Calculated properties

1. TiTeS [P3m1, trigonal]: G₀W₀@r2SCAN inelastic mean free path (IMFP) of 5 eV electrons from G₀W₀ 1.2 nm, hot-hole lifetime at 2 eV (G0W0) 6.5 fs, hole λ_inel (2 eV, G₀W₀) 3.1 nm
2. HfSnO3 [R-3c], no spin: HSE06 volume 13.7 Å^3/atom
3. Li2MgZnTi12N16 (110) [P4/mmm, tetragonal]: r2SCAN surface formation energy 1.35 J m-2
4. LuHfIrPtSb2 [R3m, rhombohedral]: Meep, on r2SCAN+rVV10 with the gap of HSE06 wire grid polarizer contrast ratio at 248 nm 39.3 dB, wire-grid transmission for the passed polarisation at 248 nm 42 %